DFT-r2SCAN predicts that the yttrium scandium niobium oxide YScNb$_{2}$O$_{8}$ in P2, monoclinic (remark: doubtful) has a m$_{e}$* of 2.25 mₑ.
DFT-HSE06 predicts that a (100) film of CaPd2InGa (about 9 Å thick (on the ordered crystal's own axes), with Si for the outermost Ga) has an electron work function of 3.8 eV.